{"formula": "HgMg3O4", "sg": "P4/mmm, No. 123", "xc": "DFT-PBEsol", "softest optical mode frequency at q = 0 (negative if unstable) [cm⁻¹]": -117.9}
{"formula": "AgAu3Zn4", "sg": "R-3m, No. 166", "case": "[0001], [11-20] shear strain component = +1.12%", "xc": "DFT-r2SCAN", "softest optical mode frequency at q = 0 (negative if unstable) [cm⁻¹]": 38.13}
{"formula": "BaCu2GaS4", "sg": "I-42m", "xc": "DFT-PBEsol", "softest optical mode frequency at q = 0 (negative if unstable) [cm⁻¹]": 63.01}
{"formula": "AlNiSc", "sg": "P-62m, No. 189", "xc": "DFT-PBEsol", "softest optical mode frequency at q = 0 (negative if unstable) [cm⁻¹]": 143.7, "phonon-limited in-plane resistivity ρ_ab at room temperature [μΩ-cm]": 49.80, "c-axis electron-phonon resistivity at room temperature [μΩ-cm]": 21.59, "electron-phonon interaction constant lambda": 0.515, "electron mean free path at room temperature [nm]": 3.482}
{"formula": "dhcp Pd", "case": "ε_[11-20] = -1.6%, uniaxial", "xc": "DFT-HSE06", "softest optical mode frequency at q = 0 (negative if unstable) [cm⁻¹]": 19.53}
{"formula": "HfRu2Si2", "sg": "I4/mmm, No. 139", "xc": "DFT-PBEsol", "softest optical mode frequency at q = 0 (negative if unstable) [cm⁻¹]": 83.08, "phonon-limited in-plane resistivity ρ_ab at room temperature [μΩ-cm]": 27.18, "c-axis electron-phonon resistivity at room temperature [μΩ-cm]": 14.35, "electron-phonon interaction constant lambda": 0.429, "electron mean free path at room temperature [nm]": 6.482}
{"formula": "CoMnZn4", "sg": "P4/mmm, No. 123", "xc": "DFT-HSE06", "remark": "doubtful", "softest optical mode frequency at q = 0 (negative if unstable) [cm⁻¹]": 88.98}
{"formula": "ClKSSr", "sg": "R3m, No. 160", "xc": "DFT-r2SCAN", "softest optical mode frequency at q = 0 (negative if unstable) [cm⁻¹]": 102.5, "mean phonon thermal conductivity κ_ph at a temperature of 300 K [W/(m K)]": 2.835, "in-plane (⊥ c) lattice thermal conductivity at room temperature [W/(m K)]": 3.447, "c-axis lattice thermal conductivity at room temperature [W/(m K)]": 1.611, "directionally averaged lattice thermal conductivity at room temperature without isotope scattering [W/(m K)]": 2.863}
{"formula": "CaK2O7Ta2", "sg": "I4/mmm, No. 139", "xc": "MACE-MPA-0 (machine-learned potential)", "softest optical mode frequency at q = 0 (negative if unstable) [cm⁻¹]": -96.32}
{"formula": "AgKO2", "sg": "Pmmm, No. 47", "xc": "DFT-r2SCAN", "softest optical mode frequency at q = 0 (negative if unstable) [cm⁻¹]": 99.91}
{"formula": "BaSi2SrZn2", "sg": "P-3m1, No. 164", "xc": "HSE12", "softest optical mode frequency at q = 0 (negative if unstable) [cm⁻¹]": 78.08}
{"formula": "Pt2SSe5Zr", "sg": "P3m1, No. 156", "xc": "rVV10", "softest optical mode frequency at q = 0 (negative if unstable) [cm⁻¹]": 25.60}